Computed values

GGA-PBEsol predicts that BaCd2AgSi (I4mm) has a lowest ω_opt(Γ) (< 0 if imaginary) of 76.95 cm-1, a phonon contribution to the basal-plane electrical resistivity at 300 K of 20.05 uOhm cm, a c-axis electron-phonon resistivity at 300 K of 13.80 uOhm cm, a λ of 0.306 and a conduction-electron mean free path at 300 K of 10.41 nm. r²SCAN predicts that Sc3YO6 (P3m1) has a lowest ω_opt(Γ) (< 0 if imaginary) of 95.54 cm-1.